PBEsol run on K4Li4SeS3 (I4mm) finished: birefringence (extraordinary less ordinary index) = -0.038
SevenNet-0 (machine-learned potential) run on TaRh3 (P63/mmc) (remark: without LO-TO splitting) finished: highest zone-center phonon = 194 cm⁻¹
TASK run on HgGaSeI (P3m1) finished: calculated band gap = 1.67 eV
AM05 run on Cd2Pb2STe3 (P3m1) finished: calculated band gap = 1.23 eV